Simulation summary

BeCd2Te3 (Cmc21); DFT-r2SCAN; enthalpy of formation -0.5 eV per atom
Cu2HgBr2I2 (P1); DFT-PBEsol; enthalpy of formation -0.4 eV per atom
Fe6AlGe (P4/mmm); PET-OMat-S (machine-learned potential); enthalpy of formation -0.2 eV per atom
AuGeP (R3m); PET-OMAD-S (machine-learned potential); enthalpy of formation -0.1 eV per atom
Ga4Al3P7 (R3m); DFT-r2SCAN; enthalpy of formation -0.6 eV per atom
NaAuPbTe2 (P2/c); DFT-PBEsol; enthalpy of formation -0.4 eV per atom
SrZn2GeP (I4mm); SCAN (remark: doubtful: it includes the strain energy of another functional's geometry); enthalpy of formation -0.5 eV per atom
potassium zinc chloride (K2ZnCl4) (I4/mmm); DFT-HSE06; enthalpy of formation -1.7 eV per atom
ordered Mg0.25Cd0.25Hg0.5Se (Pm); PET-MAD-S 1.6 (machine-learned potential); enthalpy of formation -0.7 eV per atom
ScPtSn (P63mc); PET-MAD-S 1.6 (machine-learned potential); enthalpy of formation -1.0 eV per atom
ordered Ba0.75Sr0.25Mg (Im-3m); DFT-HSE06; enthalpy of formation -0.1 eV per atom
Li2TaBiO6 (R3); DFT-PBEsol; enthalpy of formation -2.0 eV per atom
LiGaSe2 (P3m1); PET-OMat-S (machine-learned potential); enthalpy of formation -0.8 eV per atom
YScRuAg (P4mm); PET-MAD-S 1.6 (machine-learned potential); enthalpy of formation -0.5 eV per atom
FrBa2F5 (I4/mmm); DFT-HSE06; enthalpy of formation -3.5 eV per atom
V4CuGa (Cmmm); DFT (LDA) (remark: doubtful: it includes the strain energy of another functional's geometry); enthalpy of formation 0.0 eV per atom
BaPtIn3 (I4mm); DFT-r2SCAN; enthalpy of formation -0.7 eV per atom
In2Ga2SbAs3 (P3m1); DFT-HSE06; enthalpy of formation -0.3 eV per atom
ZrNbV2N4 (Pmm2); DFT-PBEsol; enthalpy of formation -1.4 eV per atom
NaGaSe2 (R-3m); vdW-DF-C09; enthalpy of formation -0.8 eV per atom
ZnSeSC2O6F6 (R3); DFT (LDA) (remark: doubtful: it includes the strain energy of another functional's geometry); enthalpy of formation -1.5 eV per atom
RuAu3 (P-6m2); AM05; enthalpy of formation 0.3 eV per atom
Cu3In (Pm-3m); DFT (LDA); enthalpy of formation 0.1 eV per atom
Y2PtO2 (I4/mmm); MS2 (remark: doubtful: it includes the strain energy of another functional's geometry); enthalpy of formation -2.7 eV per atom
VW (Fd-3m); DFT-PBEsol; enthalpy of formation -0.1 eV per atom
NbMoSi (P-62m); MS2; enthalpy of formation -0.5 eV per atom
Nb2PdPt5 (C222); BEEF-vdW; enthalpy of formation -0.6 eV per atom
In3GaP4 (R3m); DFT-HSE06 (remark: doubtful: it includes the strain energy of another functional's geometry); enthalpy of formation -0.4 eV per atom
LaIrCo2 (C2/m); DFT-HSE06; enthalpy of formation -0.4 eV per atom
YZn3Ga4 (P4/mmm); DFT-r2SCAN; enthalpy of formation -0.3 eV per atom
TaPt2 (Immm); TPSS (remark: doubtful: it includes the strain energy of another functional's geometry); enthalpy of formation -0.7 eV per atom
V6IrNi (Pm-3); OFR2; enthalpy of formation -0.3 eV per atom